First-principles data

| Formula | Space group | System | Theory | Result |
|---|---|---|---|---|
| ZrIrSb | F-43m | ε_biax = -3.6% in the (001) plane | DFT-r2SCAN | ρ 11.03 g/cm³; mean nearest-neighbour (NN) spacing 2.709 Å; minimum first-shell distance around Sb 2.709 Å; longest Sb bond length in the first coordination shell 2.709 Å; out-of-plane strain ε⊥ for the (001) orientation 3.468 % |
| Mg3CuAl3Si2 | P-62m | - | DFT-r2SCAN | ρ 3.002 g/cm³; mean nearest-neighbour (NN) spacing 2.596 Å; unit cell dimension a 6.618 Å; unit-cell edge length c 3.990 Å; mean distance between the copper site and the 9 closest atoms 2.600 Å |
| Ba4ZrSnO8 | Cmmm | - | DFT-r2SCAN | ρ 6.314 g/cm³; mean nearest-neighbour (NN) spacing 2.245 Å; unit cell dimension a 5.895 Å; b-axis lattice constant 13.43 Å; unit-cell edge length c 5.893 Å; average distance between Zr and its 6 nearest neighbours 2.099 Å |
| BaAgSnSb | Cmcm | - | DFT-r2SCAN | ρ 6.690 g/cm³; mean nearest-neighbour (NN) spacing 3.027 Å; unit cell dimension a 4.881 Å; b-axis lattice constant 19.82 Å; unit-cell edge length c 4.986 Å; mean distance between the silver site and the 5 closest atoms 2.841 Å |